First-principles data

Zr2Co3NiSi4 (space group P-4m2)
functional: PBEsol+DMFT
calculated band gap Eg: 0.00 eV